DFT results

| formula | system | theory | remark | O K-edge absorption onset at a cross section of 0.25 Mb [eV] | normalized first moment of the O K-edge XAS spectrum over 528–548 eV [eV] | energy position of peak 1 of 3 in the O K-edge X-ray absorption near-edge structure [eV] | energy of the 2nd of 3 peaks in the O K-edge XANES [eV] | energy of the 3rd of 3 peaks in the O K-edge XAS spectrum [eV] |
|---|---|---|---|---|---|---|---|---|
| amorphous InGaZnO4 generated with a cooling rate of 3 K/ps | O atom (neighbours Ga at 1.82 Å (which has 4 O), Zn at 1.98 Å (4 O), Zn at 2.02 Å (5 O), Zn at 2.11 Å (5 O)), pristine, quenched model 6, 1 eV broadening, energies calibrated against the measured ZnO peak | LAK with a full core hole on r²SCAN geometries | such values missed their lab check; a learned potential made the glass | 532.28 | 539.01 | 534.5 | 538.1 | 542.7 |